DFT results

At the r2SCAN on HSE06 geometries level, a substitutional S atom complexed with a substitutional B atom in diamond-cubic Ge (at the measured lattice, charge 0, spin 1/2, about Cs symmetry, nucleus: Ge with 4 Ge at 2.44 to 2.45 Å, 3.94 Å from the atom with the most spin, mean of 2 alike) (remark: the isotropic part lacks core polarization) shows an isotropic ⁷³Ge hyperfine constant of -16.9 MHz and a b(⁷³Ge) (hyperfine tensor with A∥ = a + 2b) of -1.30 MHz.
According to r2SCAN on HSE06 geometries, Si on Ge's site next to a vacancy of Ge in rutile GeO2 (P42/mnm) (charge -3, spin 1/2, about C1 symmetry, nucleus: Ge with 6 O at 1.85 to 1.96 Å, 3.66 Å from the atom with the most spin) (remark: the isotropic part lacks core polarization) has an isotropic ⁷³Ge hyperfine constant of 1.70 MHz and a b(⁷³Ge) (hyperfine tensor with A∥ = a + 2b) of -0.03 MHz.
According to hybrid DFT (HSE06), Si-site Hg in zinc-blende SiGe (an ordered alloy, charge 0, spin 1, about C3v symmetry, nucleus: Ge with 3 Si at 2.36 to 2.39 Å and 1 Hg at 2.59 Å, with the most spin, mean of 3 alike) (remark: the ground state is unsure; the isotropic part lacks core polarization) has an isotropic ⁷³Ge hyperfine constant of -12.8 MHz and a b(⁷³Ge) (hyperfine tensor with A∥ = a + 2b) of -6.55 MHz.